Simulation summary

formula  space group  functional  result
Y2PCl2  P-3m1  r2SCAN+rVV10  electronic DOS at the Fermi energy 0.24 per eV per atom
HfGa  Pbcm  DFT (r2SCAN)  product of resistivity and electron mean free path along the least favourable axis 85.3 ×10⁻¹⁶ Ω m²
layered perovskite K2MnF4  -  r2SCAN+U  average QTAIM charge of K 0.89 e; average QTAIM charge of Mn 1.63 e; average QTAIM charge of F -0.85 e
Rb3AmV2O8  P-3m1  DFT (r2SCAN)  me* 22.00 m_0
Ba2Mn2OSe2F2  I4/mmm  DFT (r2SCAN)  abs(CQ) for Mn 54.2 MHz; highest NQR transition frequency for Mn 16.2 MHz; electric field gradient Vzz at O -4.64 ×10²¹ V/m²; EFG asymmetry parameter η at the O site 0.00; abs(CQ) for O 2.88 MHz; highest NQR transition frequency for O 0.863 MHz
Ba3GdIrO6  R-3c  DFT (r2SCAN)  in-plane (ab) hole effective mass 5.1 m_0; mh* along c 7.5 m_0
CsCmS4  P4/nbm  r2SCAN+rVV10  density of states effective mass for electrons 2.7 m_0; conduction-band effective DOS at 300 K 1.1e+20 per cm³; energy difference from the first conduction band to the next with the same spin 0.20 eV; mh* 0.66 m_0; hole density-of-states effective mass 1.5 m_0; valence band effective density of states Nv at 300 K 4.6e+19 per cm³
Y3Mg3CuAg2  P-62m  DFT (r2SCAN)  interband contribution to ε2 at 3 eV 7.0; interband contribution to ε2 at 5 eV 5.5
Y2Nb3Ge4  P21/c  DFT (r2SCAN)  formation enthalpy -0.8 eV per atom
Ag6SiO4(SO4)  I41/amd  DFT (r2SCAN)  average QTAIM charge of Ag 0.64 e; average QTAIM charge of Si 3.29 e; average QTAIM charge of S 4.04 e; average QTAIM charge of O -1.39 e
Sr2Pt4CuAl3  P-4m2  DFT (r2SCAN)  volume per atom 19 A^3/atom
NaAsTe2  C2  r2SCAN+rVV10 shifted to the HSE06 gap  589 nm refractive index for polarization 6° off the c-axis 3.40; refractive index nb at 589 nm 3.86; refractive index at 589 nm nearly parallel to a* 5.98